| Formula | System | Theory | Remark | Migration barrier of the Cu_Ru–V_Ru complex in the [2-1-10] direction [eV] | Migration barrier of the Cu_Ru–V_Ru complex in the [01-10] direction [eV] |
|---|---|---|---|---|---|
| Cu diffusion along the coincidence interface of Ru(0001) with N-terminated wurtzite AlN(000-1) | commensurate 4:3 interface supercell, rotated 30°, AlN strained 0.5%/0.5% | PBEsol | the same calculation in r2SCAN missed its lab check; an idealized interface | 2.33 | 2.33 |
| Cu diffusion along the coincidence interface of Ru(0001) with Ta-terminated WC-type TaN(0001) | commensurate 16:13 interface supercell, rotated 13.9°, TaN strained 2.2%/2.2% | RPBE | the same calculation in r2SCAN missed its lab check; an idealized interface; metastable, as the host can rebuild around the defect | 2.21 | 2.21 |